{"formula": "SiGeSeTe monolayer of the SnS structure type whose top side carries Si and Se and whose bottom side carries Ge and Te", "case": "relaxed from a polar start", "xc": "HSE06 on r²SCAN+rVV10 geometries", "remark": "not checked against measurements; another form is lower than the polar one", "VBM relative to the vacuum level above, at 0.76 of the Γ–X line measured from Γ [eV]": -4.947, "conduction band minimum relative to the vacuum above (at 0.06 of the way from Y to S) [eV]": -3.638}
{"formula": "4-layer stack of MoSi2N4 in AbBcBbA CaAbAaC AbBcBbA BcCaCcB stacking", "case": "sites lettered from the bottom, anions in capitals", "xc": "optB86b-vdW", "remark": "not checked against measurements", "valence band edge referenced to the upper vacuum level [eV]": -5.230, "conduction-band minimum (CBM) measured from the upper-surface vacuum level [eV]": -3.790}
{"formula": "a bilayer of GaSe-type In2SeTe (Te-In-In-Se from the bottom) on GaSe-type In2SeTe (Se-In-In-Te from the bottom) in AbbA BaaB stacking", "case": "sites lettered from the bottom, anions in capitals", "xc": "optB86b-vdW", "remark": "not checked against measurements", "valence band edge referenced to the upper vacuum level [eV]": -5.662, "conduction-band minimum (CBM) measured from the upper-surface vacuum level [eV]": -4.836}
{"formula": "bilayer of ZrSSe (S-Zr-Se from the bottom) in AbC AbC stacking", "case": "sites lettered from the bottom, anions in capitals", "xc": "rev-vdW-DF2", "remark": "not checked against measurements", "valence band edge referenced to the upper vacuum level [eV]": -6.000, "conduction-band minimum (CBM) measured from the upper-surface vacuum level [eV]": -5.434}
{"formula": "monolayer CdCl2 on monolayer SnSe2 in antiparallel AbC AcB stacking", "case": "sites lettered from the bottom, anions in capitals, strained to a common lattice", "xc": "rev-vdW-DF2", "remark": "not checked against measurements", "valence band edge referenced to the upper vacuum level [eV]": -6.082, "conduction-band minimum (CBM) measured from the upper-surface vacuum level [eV]": -5.368}
{"formula": "1L MgBr2 on 1L HfSe2 in parallel orientation with AbC BcA registry", "case": "sites lettered from the bottom, anions in capitals, strained to a common lattice", "xc": "DFT (LDA)", "remark": "not checked against measurements", "valence band edge referenced to the upper vacuum level [eV]": -5.559, "conduction-band minimum (CBM) measured from the upper-surface vacuum level [eV]": -5.170}
{"formula": "1L AgScP2S6 (CuInP2S6 prototype)", "case": "relaxed from a polar start, dipole pointing up", "xc": "DFT-r2SCAN", "remark": "not checked against measurements; it has no polar well", "valence band edge referenced to the upper vacuum level [eV]": -6.416, "conduction-band minimum (CBM) measured from the upper-surface vacuum level [eV]": -4.128}
{"formula": "a bilayer of HfSSe (S-Hf-Se from the bottom) in AbC BaC stacking", "case": "sites lettered from the bottom, anions in capitals", "xc": "r²SCAN+rVV10", "remark": "not checked against measurements", "valence-band maximum (VBM) at Γ vs. vacuum above the slab [eV]": -6.155, "VBM weight on layer 1 from the bottom [%]": 11, "VBM weight on layer 2 from the bottom [%]": 89, "M-valley conduction band edge Ec relative to the vacuum level on the upper side [eV]": -5.098, "layer 1 contribution to the CBM (layers counted from the bottom) [%]": 100, "layer 2 contribution to the CBM (layers counted from the bottom) [%]": 0.00}
{"formula": "6-layer stack of BN in Ab Bc Ca Bc Ca Ab stacking", "case": "sites lettered from the bottom, anions in capitals", "xc": "HSE06 on r²SCAN+rVV10 geometries", "remark": "not checked against measurements", "Ev(K) vs. top-surface vacuum level [eV]": -6.280, "VBM weight on layer 1 from the bottom [%]": 100, "VBM weight on layer 2 from the bottom [%]": 0.00, "VBM weight on layer 3 from the bottom [%]": 0.00, "VBM weight on layer 4 from the bottom [%]": 0.00, "VBM weight on layer 5 from the bottom [%]": 0.00}
{"formula": "stack of two MoSSe monolayers with opposing dipoles (S-Mo-Se/Se-Mo-S) in the AbA BcB arrangement", "case": "at -4% biaxial strain, sites lettered from the bottom, anions in capitals", "xc": "DFT (LDA)", "remark": "not checked against measurements", "valence band edge referenced to the upper vacuum level [eV]": -6.117, "conduction-band minimum (CBM) measured from the upper-surface vacuum level [eV]": -4.884}
{"formula": "monolayer ZrSSe on monolayer GaSe, Se-Zr-S from the bottom, in AbbA CaB stacking", "case": "sites lettered from the bottom, anions in capitals, strained to a common lattice", "xc": "DFT (LDA)", "remark": "not checked against measurements", "valence band edge referenced to the upper vacuum level [eV]": -5.768, "conduction-band minimum (CBM) measured from the upper-surface vacuum level [eV]": -5.372}
{"formula": "SnGeSeTe monolayer of the SnS structure type whose top side carries Ge and Te and whose bottom side carries Sn and Se", "case": "relaxed from a polar start", "xc": "DFT-PBEsol", "remark": "not checked against measurements", "valence band edge referenced to the upper vacuum level [eV]": -4.331, "conduction-band minimum (CBM) measured from the upper-surface vacuum level [eV]": -3.780}
{"formula": "a 3-layer stack of α-In2Se3-type In2S3 (fourfold side down) in AbBcA BaAcB AbBcA stacking", "case": "sites lettered from the bottom, anions in capitals", "xc": "rev-vdW-DF2", "remark": "not checked against measurements; rough, as the gap is nearly or fully closed", "valence band edge referenced to the upper vacuum level [eV]": -7.195, "conduction-band minimum (CBM) measured from the upper-surface vacuum level [eV]": -7.243}
{"formula": "a bilayer of PtSSe (Se-Pt-S from the bottom) on H-MoTe2 in AbA CaB stacking", "case": "sites lettered from the bottom, anions in capitals, strained to a common lattice", "xc": "HSE06 on r²SCAN+rVV10 geometries", "remark": "not checked against measurements", "Ev(K) vs. top-surface vacuum level [eV]": -6.055, "VBM weight on layer 1 from the bottom [%]": 99, "VBM weight on layer 2 from the bottom [%]": 1, "CBM at 0.73 of Γ→K vs. vacuum (top surface) [eV]": -4.713, "layer 1 contribution to the CBM (layers counted from the bottom) [%]": 11, "layer 2 contribution to the CBM (layers counted from the bottom) [%]": 89}
{"formula": "a bilayer of BiTeBr (Br-Bi-Te from the bottom) on BiTeBr (Te-Bi-Br from the bottom) in AbC BcA stacking", "case": "sites lettered from the bottom, anions in capitals", "xc": "rev-vdW-DF2", "remark": "not checked against measurements", "valence band edge referenced to the upper vacuum level [eV]": -5.833, "conduction-band minimum (CBM) measured from the upper-surface vacuum level [eV]": -4.318}
{"formula": "parallel (P) GaSe-type AlSe on PtSe2, stacked AbC AbbA from bottom to top", "case": "sites lettered from the bottom, anions in capitals, strained to a common lattice", "xc": "DFT (LDA)", "remark": "not checked against measurements", "valence band edge referenced to the upper vacuum level [eV]": -5.290, "conduction-band minimum (CBM) measured from the upper-surface vacuum level [eV]": -4.201}
{"formula": "vertically stacked bilayer of SnSSe over ZrS2 (SnSSe ordered Se-Sn-S from below) in AbC BcA stacking", "case": "sites lettered from the bottom, anions in capitals, strained to a common lattice", "xc": "rev-vdW-DF2", "remark": "not checked against measurements", "valence band edge referenced to the upper vacuum level [eV]": -6.355, "conduction-band minimum (CBM) measured from the upper-surface vacuum level [eV]": -5.868}
{"formula": "antiparallel bilayer GeI2 with AbC AcB stacking", "case": "sites lettered from the bottom, anions in capitals", "xc": "HSE06 on r²SCAN+rVV10 geometries", "remark": "not checked against measurements", "VBM energy at 0.24 of the way from Γ to K, with the vacuum level above the slab set to zero [eV]": -6.238, "VBM weight on layer 1 from the bottom [%]": 52, "VBM weight on layer 2 from the bottom [%]": 48, "zone-center conduction-band minimum (CBM) measured from the upper-surface vacuum level [eV]": -3.533, "layer 1 contribution to the CBM (layers counted from the bottom) [%]": 48, "layer 2 contribution to the CBM (layers counted from the bottom) [%]": 52}
{"formula": "ZrSSe/ZrS2 heterobilayer (top/bottom) in AbC/BaC stacking, upper layer S-Zr-Se bottom to top", "case": "sites lettered from the bottom, anions in capitals, strained to a common lattice", "xc": "rev-vdW-DF2", "remark": "not checked against measurements", "valence band edge referenced to the upper vacuum level [eV]": -5.953, "conduction-band minimum (CBM) measured from the upper-surface vacuum level [eV]": -5.504}
{"formula": "a parallel bilayer of MgCl2 on GaS in AbbA BcA stacking", "case": "sites lettered from the bottom, anions in capitals, strained to a common lattice", "xc": "rev-vdW-DF2", "remark": "not checked against measurements", "valence band edge referenced to the upper vacuum level [eV]": -6.294, "conduction-band minimum (CBM) measured from the upper-surface vacuum level [eV]": -3.901}
{"formula": "a bilayer of GaSe-type GaInTe2 (Te-Ga-In-Te from the bottom) in AbbA CaaC stacking", "case": "sites lettered from the bottom, anions in capitals", "xc": "optB86b-vdW", "remark": "not checked against measurements", "valence band edge referenced to the upper vacuum level [eV]": -5.222, "conduction-band minimum (CBM) measured from the upper-surface vacuum level [eV]": -4.385}
{"formula": "a bilayer of SnSSe (Se-Sn-S from the bottom) on SnSSe (S-Sn-Se from the bottom) in AbC BcA stacking", "case": "sites lettered from the bottom, anions in capitals", "xc": "HSE06 on r²SCAN+rVV10 geometries", "remark": "not checked against measurements", "top of the valence band at 0.08 of the distance from Γ to M referred to the vacuum level above [eV]": -6.864, "VBM weight on layer 1 from the bottom [%]": 50, "VBM weight on layer 2 from the bottom [%]": 50, "M-valley conduction band edge Ec relative to the vacuum level on the upper side [eV]": -5.406, "layer 1 contribution to the CBM (layers counted from the bottom) [%]": 50, "layer 2 contribution to the CBM (layers counted from the bottom) [%]": 50}
{"formula": "a bilayer of PtSSe (Se-Pt-S from the bottom) on SnS2 in AbC AcB stacking", "case": "sites lettered from the bottom, anions in capitals, strained to a common lattice", "xc": "r²SCAN+rVV10", "remark": "not checked against measurements", "VBM energy at 0.41 of the way from Γ to K, with the vacuum level above the slab set to zero [eV]": -6.653, "VBM weight on layer 1 from the bottom [%]": 2, "VBM weight on layer 2 from the bottom [%]": 98, "M-valley conduction band edge Ec relative to the vacuum level on the upper side [eV]": -5.832, "layer 1 contribution to the CBM (layers counted from the bottom) [%]": 96, "layer 2 contribution to the CBM (layers counted from the bottom) [%]": 4}
{"formula": "parallel bilayer of boron phosphide in Ab Bc stacking", "case": "sites lettered from the bottom, anions in capitals", "xc": "r²SCAN+rVV10", "remark": "not checked against measurements", "VBM energy at 0.97 of the way from Γ to K, with the vacuum level above the slab set to zero [eV]": -5.219, "VBM weight on layer 1 from the bottom [%]": 90, "VBM weight on layer 2 from the bottom [%]": 10, "K-point conduction-band minimum (CBM) measured from the upper-surface vacuum level [eV]": -4.259, "layer 1 contribution to the CBM (layers counted from the bottom) [%]": 0.00, "layer 2 contribution to the CBM (layers counted from the bottom) [%]": 100}